GGA-PBEsol gives Sr2AuAs (No. 225) a heat of formation of -0.95 eV atom⁻¹.

r2SCAN meta-GGA gives GaAlS3 (No. 9) a heat of formation of -1.04 eV atom⁻¹.

HSE06 hybrid DFT predicts that Ir4Co (No. 166) has a heat of formation of -0.05 eV atom⁻¹.

DFT-LDA gives In2Al3GaP6 (P1) (remark: doubtful: it includes the strain energy of another functional's geometry) a heat of formation of -0.44 eV atom⁻¹.

DFT-LDA predicts that CdZnPb2Sb4 (I-4) has a heat of formation of 0.06 eV atom⁻¹.

SCAN predicts that MgPdCuSi (No. 216) has a heat of formation of -0.38 eV atom⁻¹.

PET-MAD-S 1.6 (machine-learned potential) gives Ti2MoB2 (No. 127) a heat of formation of -0.78 eV atom⁻¹.

r2SCAN meta-GGA predicts that Nb3CoAl3Ga2 (No. 189) has a heat of formation of -0.39 eV atom⁻¹.

HSE06 hybrid DFT predicts that Zn2SnSe4 (I-4) has a heat of formation of -0.65 eV atom⁻¹.

DFT-LDA predicts that Y2GeS (No. 166) has a heat of formation of -1.64 eV atom⁻¹.

r2SCAN meta-GGA predicts that Zr4Ga2CN (No. 164) has a heat of formation of -1.07 eV atom⁻¹.

r2SCAN meta-GGA predicts that NaTlCdTe2 (No. 12) has a heat of formation of -0.67 eV atom⁻¹.

AM05 predicts that TaCo2B2 (I4/mmm) has a heat of formation of -0.64 eV atom⁻¹.

GGA-PBEsol gives Ta5NbS6 (P-31m) a heat of formation of -0.92 eV atom⁻¹.

r2SCAN+D3(BJ)-ATM gives YSnN2 (R-3m) a heat of formation of -0.61 eV atom⁻¹.

optB86b-vdW gives RaPdCl6 (No. 166) a heat of formation of -1.40 eV atom⁻¹.